amorphous HfO2 with 6.7 OH/nm², reaction O-H* + Ru(EtCp)2 → O-Ru(EtCp)* + EtCpH (Ru(EtCp)2 = bis(ethylcyclopentadienyl)ruthenium) at a full inhibitor layer of 3-hexyne (bound by hexyne + H* → C6H11*; 2.5 per nm²), less one molecule per cell,, 1.19 nm² surface unit cell, gas-phase pressure of 10 Pa; transition-state theory on optB88-vdW//r2SCAN+rVV10 (remark: not checked against measurements; crowded by its periodic images; from a constrained structure, not a true saddle; one patch of a glass that a learned potential made; with estimated vibrations); log₁₀ of the net reaction rate per surface site (s⁻¹) at 150 °C, side reactions ignored: -15.3; log₁₀ of the net reaction rate per surface site (s⁻¹) at 250 °C, side reactions ignored: -11.9; log₁₀ of the net reaction rate per surface site (s⁻¹) at 350 °C, side reactions ignored: -10.1
amorphous Al2O3 with 7.2 OH per nm², reaction C3H7Cl2OSi* + H* → C3H8Cl2OSi at a full inhibitor layer of trichloro(propyl)silane (bound by Si(nPr)Cl3 + H* → SiC3H7Cl2* + HCl; 2.7 per nm²), 1.11 nm² cell; transition-state theory on optB88-vdW//r2SCAN+rVV10 (remark: r2SCAN+rVV10 missed its lab check on layers' densities and losses; one patch of a glass that a learned potential made; the loss may only thin the layer; the slab has a lower form); log₁₀ of the net reaction rate per surface site (s⁻¹) at 150 °C, side reactions ignored: -2.0; log₁₀ of the net reaction rate per surface site (s⁻¹) at 250 °C, side reactions ignored: 1.9; log₁₀ of the net reaction rate per surface site (s⁻¹) at 350 °C, side reactions ignored: 4.6; log₁₀ of the net reaction rate per surface site (s⁻¹) at 450 °C, side reactions ignored: 6.4
clean Cu(111) surface, reaction MoCl5 → MoCl4* + Cl* at a full inhibitor layer of 3-hexyne (bound by hexyne → C6H9* + ½ H2; 2.7 per nm²), less one molecule per cell,, 1.48 nm² surface unit cell, gas-phase pressure of 10 Pa; transition-state theory on rev-vdW-DF2//r2SCAN+rVV10 (remark: not checked against measurements; an unconfirmed saddle; the inhibitors move aside, over an unknown barrier; the product can fall back, so it assumes a further step that takes 1 s; with estimated vibrations); log₁₀ of the net reaction rate per surface site (s⁻¹) at 250 °C, side reactions ignored: -1.0; log₁₀ of the net reaction rate per surface site (s⁻¹) at 400 °C, side reactions ignored: -0.7; log₁₀ of the net reaction rate per surface site (s⁻¹) at 550 °C, side reactions ignored: -0.5
(0001) face of ruthenium with atomic oxygen adsorbed in one of every four hcp hollows (2×2 periodicity), reaction Ru(EtCp)2 → C14H17Ru* + H* (by C-H scission, on the surface's metal atoms; Ru(EtCp)2 = bis(ethylcyclopentadienyl)ruthenium), 1.01 nm² surface unit cell, gas-phase pressure of 10 Pa; transition-state theory on rev-vdW-DF2//r2SCAN+rVV10 (remark: this method missed its lab check on sticking probabilities; assumes that the H is carried off; crowded by its periodic images); log₁₀ of the net reaction rate per surface site (s⁻¹) at 150 °C, side reactions ignored: 4.2; log₁₀ of the net reaction rate per surface site (s⁻¹) at 250 °C, side reactions ignored: 4.1; log₁₀ of the net reaction rate per surface site (s⁻¹) at 350 °C, side reactions ignored: 4.1; log₁₀ of the net reaction rate per surface site (s⁻¹) at 450 °C, side reactions ignored: 4.1
clean Pt(111) surface, reaction MoCp2H2 → MoH2(C5H5)* + C5H5* (MoCp2H2 = bis(cyclopentadienyl)dihydridomolybdenum), 1.07 nm² surface unit cell, gas-phase pressure of 10 Pa; transition-state theory on optB88-vdW//r2SCAN+rVV10 (remark: r2SCAN+rVV10 missed its lab check on sticking probabilities; a higher saddle may lie on the way; its electronic state is in doubt; the adsorbed molecule has a nearly broken bond; the path was followed in a higher electronic state); log₁₀ of the net reaction rate per surface site (s⁻¹) at 150 °C, side reactions ignored: 4.2; log₁₀ of the net reaction rate per surface site (s⁻¹) at 250 °C, side reactions ignored: 3.9; log₁₀ of the net reaction rate per surface site (s⁻¹) at 350 °C, side reactions ignored: 3.6; log₁₀ of the net reaction rate per surface site (s⁻¹) at 450 °C, side reactions ignored: 3.3
amorphous TiO2 with 4.1 OH/nm², reaction O-H* + Ru(acac)3 → O-Ru(acac)2* + Hacac (Ru(acac)3 = tris(acetylacetonato)ruthenium), 1.46 nm² surface unit cell, gas-phase pressure of 10 Pa; transition-state theory on rev-vdW-DF2//r2SCAN+rVV10 (remark: this method missed its lab check on sticking probabilities; a lower, reacted state exists; an upper limit; one patch of a glass that a learned potential made; the saddle covers only part of the step); log₁₀ of the net reaction rate per surface site (s⁻¹) at 150 °C, side reactions ignored: -5.4; log₁₀ of the net reaction rate per surface site (s⁻¹) at 250 °C, side reactions ignored: -5.2; log₁₀ of the net reaction rate per surface site (s⁻¹) at 350 °C, side reactions ignored: -5.0; log₁₀ of the net reaction rate per surface site (s⁻¹) at 450 °C, side reactions ignored: -4.9
amorphous SiO2 with 4.1 OH per nm², reaction HexSH → C6H13S* + H* (by S-H scission, opening one of the surface's Si-O bonds; HexSH = hexanethiol), 1.45 nm² cell, gas at 10 Pa; transition-state theory on HSE06-D3(BJ)//r2SCAN+rVV10 (remark: r2SCAN+rVV10 missed its lab check on sticking probabilities; a lower path may exist; one patch of a glass that a learned potential made; the product can fall back, so it assumes a further step that takes 1 s; the saddle covers only part of the step; the slab has a lower form; with estimated vibrations); log₁₀ of the net reaction rate per surface site (s⁻¹) at 150 °C, side reactions ignored: -11.6; log₁₀ of the net reaction rate per surface site (s⁻¹) at 250 °C, side reactions ignored: -12.2; log₁₀ of the net reaction rate per surface site (s⁻¹) at 350 °C, side reactions ignored: -12.5; log₁₀ of the net reaction rate per surface site (s⁻¹) at 450 °C, side reactions ignored: -12.8
hydroxylated m-ZrO2(-111), bridging OH coverage 4.5 nm⁻², reaction O-H* + MoCl5 → O-MoCl4* + HCl at a full inhibitor layer of acetic acid (bound by AcOH + OH* → C2H3O2* + H2O; 4.5 per nm²), less one molecule per cell,, 1.33 nm² surface unit cell, gas-phase pressure of 10 Pa; transition-state theory on optB88-vdW//r2SCAN+rVV10 (remark: not checked against measurements; an unconfirmed saddle; with estimated vibrations); log₁₀ of the net reaction rate per surface site (s⁻¹) at 250 °C, side reactions ignored: 2.6; log₁₀ of the net reaction rate per surface site (s⁻¹) at 400 °C, side reactions ignored: 1.9; log₁₀ of the net reaction rate per surface site (s⁻¹) at 550 °C, side reactions ignored: 1.5
amorphous Ta2O5 with 4.7 OH/nm², reaction O-H* + SiMe2(NMe2)2 → O-SiMe2(NMe2)* + HNMe2 (SiMe2(NMe2)2 = bis(dimethylamino)dimethylsilane), 1.27 nm² surface unit cell, gas-phase pressure of 10 Pa; transition-state theory on rev-vdW-DF2//r2SCAN+rVV10 (remark: this method missed its lab check on sticking probabilities; a lower path may exist; one patch of a glass that a learned potential made; the saddle may be that of another motion; the slab has a lower form; with estimated vibrations); log₁₀ of the net reaction rate per surface site (s⁻¹) at 150 °C, side reactions ignored: 4.3; log₁₀ of the net reaction rate per surface site (s⁻¹) at 250 °C, side reactions ignored: 4.3; log₁₀ of the net reaction rate per surface site (s⁻¹) at 350 °C, side reactions ignored: 4.0; log₁₀ of the net reaction rate per surface site (s⁻¹) at 450 °C, side reactions ignored: 3.5
a-Si3N4 with 4.3 NH2/nm² and 4.3 NH/nm², reaction N-H* + MoO2(acac)2 → N-MoO(OH)(acac)2* (MoO2(acac)2 = bis(acetylacetonato)dioxomolybdenum), 2.33 nm² surface unit cell, gas-phase pressure of 10 Pa; transition-state theory on r2SCAN+rVV10 (remark: this method missed its lab check on sticking probabilities; its edge-sharing tetrahedra may be unusually reactive; one patch of a glass that a learned potential made; the product can fall back, so it assumes a further step that takes 1 s; the slab has a lower form; with estimated vibrations); log₁₀ of the net reaction rate per surface site (s⁻¹) at 150 °C, side reactions ignored: -7.6; log₁₀ of the net reaction rate per surface site (s⁻¹) at 250 °C, side reactions ignored: -9.3; log₁₀ of the net reaction rate per surface site (s⁻¹) at 350 °C, side reactions ignored: -10.4; log₁₀ of the net reaction rate per surface site (s⁻¹) at 450 °C, side reactions ignored: -11.1
pristine (100) surface of TiN, reaction [C4H10N]* + MoCl5 → Cl* + [C4H10N]MoCl4 at a full inhibitor layer of butylamine (bound by BuNH2 → C4H10N* + ½ H2; 5.6 per nm²), 1.78 nm² surface unit cell, gas-phase pressure of 10 Pa; transition-state theory on rev-vdW-DF2//r2SCAN+rVV10 (remark: not checked against measurements; from a constrained structure, not a true saddle; in the adsorbed product the ligand only bridges to the surface; the adsorbed precursor is ionized, so this holds only at about one per cell; the separated products may be too high; the top may be a constrained point on the way into the layer; with estimated vibrations); log₁₀ of the net reaction rate per surface site (s⁻¹) at 250 °C, side reactions ignored: 0.1; log₁₀ of the net reaction rate per surface site (s⁻¹) at 400 °C, side reactions ignored: -0.2; log₁₀ of the net reaction rate per surface site (s⁻¹) at 550 °C, side reactions ignored: -0.3
clean W(110) surface, reaction [C2H3O2]* + AlMe2(OiPr) → Me* + [C2H3O2]AlMe(OiPr)* (AlMe2(OiPr) = isopropoxodimethylaluminium) at a full inhibitor layer of acetic acid (bound by AcOH → C2H3O2* + ½ H2; 7.4 per nm²), less one molecule per cell,, 1.48 nm² surface unit cell, gas-phase pressure of 10 Pa; transition-state theory on r2SCAN+rVV10 (remark: not checked against measurements; the product can fall back, so it assumes a further step that takes 1 s; with estimated vibrations); log₁₀ of the net reaction rate per surface site (s⁻¹) at 150 °C, side reactions ignored: -25.7; log₁₀ of the net reaction rate per surface site (s⁻¹) at 250 °C, side reactions ignored: -23.9; log₁₀ of the net reaction rate per surface site (s⁻¹) at 350 °C, side reactions ignored: -22.5
clean Mo(110) surface, reaction Mo(NMe2)4 → Mo(NMe2)3* + NMe2* (Mo(NMe2)4 = tetrakis(dimethylamido)molybdenum) at a full inhibitor layer of butanethiol (bound by BuSH → C4H9S* + ½ H2; 5.9 per nm²), less one molecule per cell,, 1.54 nm² surface unit cell, gas-phase pressure of 10 Pa; transition-state theory on r2SCAN+rVV10 (remark: not checked against measurements; from a constrained structure, not a true saddle; its electronic state is in doubt; the final products' energy is unknown; with estimated vibrations); log₁₀ of the net reaction rate per surface site (s⁻¹) at 150 °C, side reactions ignored: -72.2; log₁₀ of the net reaction rate per surface site (s⁻¹) at 250 °C, side reactions ignored: -59.4; log₁₀ of the net reaction rate per surface site (s⁻¹) at 350 °C, side reactions ignored: -50.7